{"formula": "In-Ga-O in the amorphous phase (In:Ga at. ratio 3:1)", "case": "O atom (bonded to 2 In and 1 Ga; 3.03 Å from the defect) at interstitial H (charge -1; as a hydroxyl; nearest metals In at 2.6 Å, In at 2.6 Å, In at 2.6 Å, In at 2.8 Å and In at 3.1 Å)", "xc": "LAK on r2SCAN geometries", "remark": "such values missed their lab check; a learned potential made the glass; it may ionize in a larger cell; metals trap two of the electrons, and in HSE06 such forms are almost never as stable as charge +1; includes a lasting rearrangement of the glass", "nuclear quadrupole coupling constant C_Q of ¹⁷O [MHz]": 3.17}
{"formula": "N3Nb4", "sg": "I4/mmm", "case": "Cu at the Nb position (Cu_Nb), lowest-energy inequivalent site", "xc": "r²SCAN", "remark": "not checked against measurements", "E_sol(Cu), μ_Cu = E_bulk(Cu), μ_Nb = E_bulk(Nb) [eV]": 2.38}
{"formula": "an O vacancy in amorphous In-Ga-Zn oxide (In:Ga:Zn = 1:4:1)", "case": "174-atom sample no. 2", "xc": "HSE06 (relaxed in HSE06)", "remark": "a learned potential made the glass; not checked against measurements", "long-range E_m from the lowest-energy site in the +2 charge state [eV]": 1.27}
{"formula": "amorphous InGaZnO4 of low density (5.53 g/cm³)", "case": "O atom (neighbours Ga at 1.85 Å (which has 4 O), Ga at 1.86 Å (4 O), In at 2.21 Å (5 O); 2.96 Å from the defect) at an O vacancy holding one H (charge +1; as H on metal; the missing O was bonded to 2 In and 1 Ga; nearest metals Ga at 2.0 Å, In at 2.1 Å, In at 2.7 Å, Ga at 3.0 Å and Zn at 3.3 Å)", "xc": "LAK ΔSCF on r2SCAN geometries", "remark": "not checked against measurements; a learned potential made the glass; without the cell's charged background, about 0.2 eV higher per unit of positive charge", "ΔBE(O 1s) relative to the O mean in the defect-free film [eV]": 0.25}
{"formula": "gas-phase dissociation La(iPrCp)3⁺ (rearranged) → La(iPrCp)2 + iPrCp⁺ (rearranged)", "xc": "ωB97M-V//ωB97X-D3(BJ)", "remark": "not checked against measurements", "D(0 K) [eV]": 4.53}
{"formula": "bond scission of adsorbed CHC that gives C2* and H* on ruthenium (10-11)", "xc": "harmonic transition-state theory on RPBE//rev-vdW-DF2", "log10 of the forward rate constant in s⁻¹ at 200 °C": -1.0, "log10 of the forward rate constant in s⁻¹ at 300 °C": 1.5, "log10 of the forward rate constant in s⁻¹ at 400 °C": 3.3, "base-10 logarithm of the per-site reverse rate constant in s⁻¹ at 300 °C and unit coverages": 4.9}
{"formula": "an intermediate of the gas-phase ligand exchange TaF5 + BCl3 → TaClF4 + BCl2F", "case": "singlet, with both the old and the new bonds", "xc": "ωB97M-V//ωB97X-D3(BJ)", "remark": "not checked against measurements", "H(298 K) − ΣH(free reactants, 298 K) [kJ/mol]": -29.7}
{"formula": "gaseous Ga(CH2tBu)Cl", "case": "name: chloro(neopentyl)gallium", "xc": "ωB97M-V//ωB97X-D3(BJ)", "remark": "not checked against measurements", "electron affinity E(optimized neutral) − E(optimized anion) [eV]": 1.93}
{"formula": "W", "sg": "Im-3m", "case": "freestanding [111]-oriented nanowire, 1.19 nm in diameter,, 19-atom repeat unit", "xc": "PBEsol on rescaled r2SCAN geometries", "remark": "this method missed its lab check on elements' work functions", "WF [eV]": 4.64}
{"formula": "freestanding (211)-oriented antipolar Pbca ZrO2 thin film with a thickness of 5 cation layers", "case": "pristine surface, indexed using lattice parameters 10.1, 5.3 and 5.1 Å", "xc": "LDA on r2SCAN+rVV10 geometries", "remark": "not checked against measurements", "specific surface energy (mean of both faces) [J m-2]": 1.43, "energy measured from that of the bulk P21/c monoclinic structure [meV per cation]": 434.1, "total energy of the corresponding bulk phase relative to the bulk m-phase (P21/c) [meV per cation]": 26.4, "absolute electrostatic potential energy difference between the vacuum regions on either side of the slab [eV]": 0.00}
{"formula": "amorphous porous organosilicate (SiCOH) with a 2:3 molar ratio of methyl groups to silicon (Si27C18O45H54 structural model)", "case": "reaction Si-CH3 + HCl → Si-Cl + CH4 of one molecule with one Si-CH3 bond, a single typical 1.83 Å bond between the attacked Si (bound to 3 O, 1 C) and the leaving C (bound to 3 H, 1 Si, angles to the bond 110°, 111°, 111°)", "xc": "transition-state theory on r2SCAN+rVV10", "remark": "not checked against measurements; the glass is a bond-switching model; no tunnelling or back reaction", "log₁₀ A (pre-exponential factor A in s⁻¹, with zero-point correction, 900 °C)": 11.8}
{"formula": "second transition state in the aqueous cleavage of the Sn-O bond of Sn(CH3)(OH)2-OSn(OH)2CH3 (a cluster model of a tin-oxo resist) by Cl⁻", "case": "3 further explicit waters, etchant at 1 mol/L, a path on which the metal first binds the new group; at this point: Sn-O breaks", "xc": "ωB97M-V/SMD//B3LYP-D4", "WBI of the Sn–O bond to the leaving group": 0.06, "IAO charge on the central Sn atom [e]": 1.74, "q_IAO(leaving O) [e]": -0.94}
{"formula": "cubic AsGa", "case": "Ge at the As position (Ge_As)", "xc": "DD-RSH-CAM", "remark": "this charge state isn't settled", "d_min(Ge–Ga), q = +1 [Å]": 2.40, "off-center displacement of Ge (charge state +1) [Å]": 0.04}
{"formula": "atomic H adsorbed on α-cristobalite SiO2(101) with 4.9 NH2 per nm²", "case": "coverage 0.61 per nm²", "xc": "rev-vdW-DF2//r2SCAN+rVV10", "remark": "not checked against measurements; the surface is metastable, as it has a lower form", "electronic adsorption energy ΔE_ads, exothermic negative [eV]": -0.44, "adsorption energy referenced to half a gas-phase H2 molecule [eV]": 1.99}
{"formula": "Mo(CH3C(O)CC(CH3)O)(acac)2 adsorbed on Mo(110)", "case": "acac: acetylacetonate", "xc": "rev-vdW-DF2", "remark": "some starts fell apart, so it may be short-lived", "shortest bond from adsorbate Mo to surface Mo [Å]": 2.48, "shortest C-Mo distance (adsorbate C, surface Mo) [Å]": 2.25, "shortest O-Mo distance (adsorbate O, surface Mo) [Å]": 2.07, "shortest H-Mo distance (adsorbate H, surface Mo) [Å]": 2.09, "largest C-C bond length inside the adsorbate [Å]": 1.54, "longest molybdenum-oxygen bond length in the adsorbate [Å]": 2.53}
{"formula": "amorphous In2O3", "case": "O atom (neighbours In at 2.09 Å (which has 6 O), In at 2.09 Å (5 O), In at 2.23 Å (5 O); 3.59 Å from the defect) at an O vacancy (charge +2; the missing O was bonded to 3 In; nearest metals In at 2.5 Å, In at 2.9 Å, In at 3.2 Å, In at 3.6 Å and In at 3.8 Å)", "xc": "LAK on r2SCAN geometries", "remark": "such values missed their lab check; a learned potential made the glass; includes a lasting rearrangement of the glass", "nuclear quadrupole coupling constant C_Q of ¹⁷O [MHz]": 4.36, "electric field gradient asymmetry parameter": 0.33}
{"formula": "OSG network (SiCOH) of composition Si30C10O55H30 with a third as many CH3 groups as silicon atoms", "case": "reaction Si-CH3 + NH3 → Si-NH2 + CH4 of one molecule with one Si-CH3 bond, a single typical 1.83 Å bond between the attacked Si (bound to 3 O, 1 C) and the leaving C (bound to 3 H, 1 Si, angles to the bond 108°, 112°, 113°)", "xc": "rev-vdW-DF2 on r2SCAN+rVV10 geometries", "remark": "the same calculation in r2SCAN+rVV10 missed its lab check on reaction energies; the glass is a bond-switching model", "energy change on reaction (starting from the free gas and the empty glass, by-product lost to the gas phase, negative if energetically favoured) [eV]": -0.60}
{"formula": "amorphous In-Ga-Zn-O (In:Ga:Zn = 1:1:2)", "case": "In atom (neighbours O at 2.04, 2.06, 2.09, 2.21 and 2.42 Å; nearest metal Zn at 3.10 Å; 2.66 Å from the defect) at interstitial H (charge 0; as H on metal; nearest metals Zn at 1.7 Å, Zn at 2.3 Å, In at 2.7 Å, Ga at 2.7 Å and Zn at 3.0 Å)", "xc": "r²SCAN", "remark": "a learned potential made the glass; this form is never the stable one in HSE06", "s-orbital spin population in the atom's PAW sphere [electrons]": -0.003, "spin-up minus spin-down p occupancy of the atom's PAW sphere [electrons]": -0.003, "spin-up minus spin-down d occupation in the atom's PAW sphere [electrons]": 0.001}
{"formula": "In-Ga-O in the amorphous phase (In:Ga at. ratio 1:2)", "case": "O atom (neighbours Ga at 1.92 Å (which has 4 O), In at 2.05 Å (5 O), In at 2.14 Å (6 O)), defect-free quenched configuration #2", "xc": "r²SCAN", "remark": "not checked against measurements; a learned potential made the glass", "ΔE_B(O 1s, initial state) with respect to the pristine-film O average [eV]": -0.51}
{"formula": "CaPd5", "sg": "P6/mmm", "xc": "RPBE + Boltzmann transport", "remark": "the same calculation in r2SCAN missed its lab check", "electron-phonon resistivity at 295 K along [100] [micro-ohm cm]": 23.5, "phonon-limited electrical resistivity along c at 295 K [micro-ohm cm]": 17.5, "direction-averaged phonon-limited resistivity at 295 K [micro-ohm cm]": 21.1}
{"formula": "hydroxylated (-111) surface of monoclinic HfO2 with 2.3 terminal and 2.3 bridging OH groups per nm²", "case": "O atom (bonded to C, and to Hf of the surface; O-C 1.28 Å, O-surface Hf 2.22 Å) of intact adsorbed Mo(CO)6, adsorbed at an areal density of 0.76/nm²", "xc": "HSE06 ΔSCF on r2SCAN+rVV10 geometries", "remark": "its lab check passed, but had no case like this; a bond of the surface opens", "BE(O 1s) relative to E_vac of the surface prior to adsorption (single-line experimental calibration) [eV]": 536.48, "XPS chemical shift of O 1s from the substrate component [eV]": 1.29}
{"formula": "monoclinic (P21/c) ZrO2 with Sr on 3.12% of the cation sites and compensating vacancies on 1.56% of the O sites", "case": "clamped to the polar phase's (001) plane at 0% biaxial strain, in its own lowest orientation, one quasi-random Zr31SrO63 cell", "xc": "r2SCAN+rVV10", "remark": "not checked against measurements", "ΔE vs. polar Pca21 film [meV per formula unit]": -18.2}
{"formula": "zinc-blende-type GaN alloyed with Mg and Zr at cation fractions of 8.33% and 8.33%, respectively", "case": "relaxed lattice parameters and positions (zero stress), one Ga40Mg4Zr4N48 SQS, no configurational averaging", "xc": "r2SCAN+rVV10", "average effective coordination number of N": 4.0, "mean bond length around N [Å]": 1.966}
{"formula": "gas-phase reaction HfBr(OMe)3 → HfBr(OMe)2 + OMe", "xc": "PBE0-D3(BJ)", "remark": "not checked against measurements", "bond dissociation enthalpy, ΔH_298 [kJ/mol]": 472.9, "ΔS of reaction at T = 298 K and p = 1 bar [J/(mol K)]": 181}